rev-vdW-DF2//r2SCAN+rVV10 gives atomic N adsorbed on hydroxylated anatase TiO2(001), with 4.7 terminal OH per nm² (at an adsorbate coverage of 0.78 per square nanometre) (remark: not checked against measurements; the real surface's reconstruction is left out; at best metastable, as a reacted form is lower in r2SCAN+rVV10; a bond of the surface opens) an adsorption energy E_ads (negative = exothermic) of -1.80 eV and an adsorption energy per half N2 molecule consumed, free N2 as reference of 3.36 eV.

rev-vdW-DF2//r2SCAN+rVV10 predicts that benzotriazole adsorbed on α-cristobalite SiO2(101) with 2.4 OSiMe3 and 2.4 OH per nm² (molecular adsorption, coverage 0.61 nm⁻²) (remark: not checked against measurements; distant slab atoms move, so it may depend on the cell's size; one of several forms of this termination) has an adsorption energy E_ads (negative = exothermic) of -0.97 eV.

r2SCAN+rVV10//rev-vdW-DF2 predicts that adsorbed cyclo[CH2CH2CH2CH2CH2CH2] on the Ru/Si-terminated CsCl-type RuSi(110) surface (remark: the same calculation in rev-vdW-DF2 missed its lab check) has an E_ads (negative if bound) of -0.65 eV and a formation energy (reference species: CH4(g), H2(g)) of 3.70 eV.

ωB97M-V//r2SCAN+rVV10 predicts that dicobalt hexacarbonyl tert-butylacetylene adsorbed on amorphous Al2O3 with 7.2 OH per nm² (molecular adsorption, coverage 0.45 nm⁻²) (remark: not checked against measurements; one small patch, and a learned potential made the glass; the surface is metastable, as it has a lower form) has an adsorption energy E_ads (negative = exothermic) of -1.21 eV.

RPA@PBEsol//r2SCAN+rVV10 predicts that the β-Si3N4(0001) surface bearing 6.0 NH2 and 6.0 NH per nm², with adsorbed NH3 (molecular adsorption, coverage 0.67 nm⁻²) (remark: not checked against measurements) has an adsorption energy E_ads (negative = exothermic) of -0.16 eV.

rev-vdW-DF2 gives SiCl4 adsorbed on Si-terminated C49-TiSi2(021) (axes a < c < b) (remark: this method missed its lab check) an E_ads (negative if bound) of -0.35 eV and a formation energy relative to HCl(g), SiH4(g) and H2(g) of -3.51 eV.

rev-vdW-DF2 gives Al(CH3)Cl2 on Al-terminated RuAl(100) (remark: this method missed its lab check) an E_ads (negative if bound) of -2.19 eV and a formation energy taking Al(s), CH4(g), HCl(g) and H2(g) as the reference states of -3.73 eV.

rev-vdW-DF2//r2SCAN+rVV10 gives TaCl5 adsorbed on fluorinated monoclinic HfO2(001), with 7.6 bridging F per nm² (coverage 0.95 per nm², intact) (remark: not checked against measurements; one of several forms of this termination; the surface is metastable, as it has a lower form) an adsorption energy E_ads (negative = exothermic) of -1.40 eV.

r2SCAN+rVV10 gives AlMe3 adsorbed on GaAs(100)-(2×2), ending in As-S pairs (coverage 0.78 per nm², intact) (remark: not checked against measurements; counts from the monomer, though the vapour can be largely dimers; at best metastable, as a reacted form is lower in r2SCAN+rVV10) an adsorption energy E_ads (negative = exothermic) of -0.96 eV.

HSE06-D3//r2SCAN+rVV10 gives Al(CH3)3 on a clean GaN(10-10) slab (molecular adsorption, coverage 1.01 nm⁻²) (remark: not checked against measurements; partly dissociated, with a bond stretched by over 18%; counts from the monomer, though the vapour can be largely dimers; at best metastable, as a reacted form is lower in r2SCAN+rVV10) an adsorption energy E_ads (negative = exothermic) of -2.60 eV.

vdW-DF2 predicts that B(OiPr)3 adsorbed on bare Cu(111) (molecular adsorption, coverage 0.67 nm⁻²) (remark: the same calculation in r2SCAN+rVV10 missed its lab check) has an adsorption energy E_ads (negative = exothermic) of -0.68 eV.

RPBE-D3//r2SCAN+rVV10 predicts that MoF6 adsorbed on bare α-MoO3(010) (coverage 0.77 per nm², intact) (remark: not checked against measurements) has an adsorption energy E_ads (negative = exothermic) of -0.28 eV.

vdW-DF2 predicts that Zr(NMe2)4 adsorbed on TiN(111), with a full layer of O in the places of the next N, and H on one O in three (molecular adsorption, coverage 0.62 nm⁻²) (remark: not checked against measurements; an idealized termination; at best metastable, as a reacted form is lower in r2SCAN+rVV10) has an adsorption energy E_ads (negative = exothermic) of -1.04 eV.

optB88-vdW//rev-vdW-DF2 predicts that MoCl4 on Si-terminated Mo5Si3(110) (remark: the same calculation in rev-vdW-DF2 missed its lab check; a bond is so stretched that an adsorbate may be little more than its pieces; some starts fell apart, so it may be short-lived) has an E_ads (negative if bound) of -3.48 eV and an energy of formation from Mo(s), HCl(g) and H2(g) of -4.28 eV.

optB88-vdW//rev-vdW-DF2 predicts that the Al-precovered Ir(111) slab (11.2 Al atoms/nm²) with adsorbed Ir(acac)3 (1.61 nm² cell, acac: acetylacetonate) (remark: the same calculation in rev-vdW-DF2 missed its lab check on clean surfaces; the search may have missed a lower arrangement of the layer) has an E_ads (negative if bound) of -0.80 eV.

vdW-DF2 gives NiCp2 adsorbed on bare cubic TaN(100), distorted (molecular adsorption, coverage 0.65 nm⁻²) (remark: the same calculation in r2SCAN+rVV10 missed its lab check; partly dissociated, with a bond stretched by over 18%; the thin slab distorts; the surface is metastable, as it has a lower form) an adsorption energy E_ads (negative = exothermic) of -2.53 eV.

r2SCAN+rVV10//rev-vdW-DF2 predicts that Zn(C2H5)(acac) on Ni(111) (acac: acetylacetonate) (remark: the same calculation in rev-vdW-DF2 missed its lab check; some starts fell apart, so it may be short-lived) has an E_ads (negative if bound) of -2.47 eV and a formation energy taking Zn(s), CH4(g), H2O(g) and H2(g) as the reference states of 5.40 eV.

rev-vdW-DF2 gives Si2Cl6 adsorbed on the clean Co(0001) surface (molecular adsorption, coverage 1.19 nm⁻²) (remark: the same calculation in r2SCAN+rVV10 missed its lab check; at best metastable, as a reacted form is lower in r2SCAN+rVV10) an adsorption energy E_ads (negative = exothermic) of -0.56 eV.

optB88-vdW//rev-vdW-DF2 predicts that MoOF_ads on molybdenum (111) (remark: the same calculation in rev-vdW-DF2 missed its lab check) has an E_ads (negative if bound) of -6.46 eV and a formation energy taking Mo(s), HF(g), H2O(g) and H2(g) as the reference states of -3.22 eV.

r2SCAN+rVV10 in VASP gives SiBr4 on a Si(100)-(2×1) slab whose dimers each hold one OH and one H, with all OH on the same side of the row (molecular adsorption, coverage 0.85 nm⁻²) (remark: not checked against measurements) an adsorption energy E_ads (negative = exothermic) of -0.47 eV.

ωB97M-V//r2SCAN+rVV10 predicts that Zr(NEtMe)4 adsorbed on 4H-SiC(0001), with one OH on each top Si atom (molecular adsorption, coverage 0.56 nm⁻²) (remark: not checked against measurements; an idealized termination) has an adsorption energy E_ads (negative = exothermic) of -0.93 eV.

optB88-vdW//rev-vdW-DF2 predicts that MoO2Cl* on the Si-terminated hexagonal MoSi2(10-11) surface (remark: the same calculation in rev-vdW-DF2 missed its lab check) has an E_ads (negative if bound) of -4.78 eV and a formation energy taking Mo(s), HCl(g), H2O(g) and H2(g) as the reference states of -3.31 eV.

r2SCAN+rVV10 gives atomic Cl adsorbed on InP(100)-(2×2), ending in P dimers with one H each (at an adsorbate coverage of 0.72 per square nanometre) (remark: not checked against measurements; a self-trapped state could be lower; the gap nearly closes, so it's sensitive to the cell and method) an adsorption energy E_ads (negative = exothermic) of -2.41 eV and an adsorption energy per half Cl2 molecule consumed, free Cl2 as reference of -1.10 eV.

rev-vdW-DF2 gives Rh(CH2CHCH2)(CO)2_ads on rhodium (111) (remark: this method missed its lab check) an E_ads (negative if bound) of -3.27 eV and a formation energy taking Rh(s), CH4(g), H2O(g) and H2(g) as the reference states of 4.41 eV.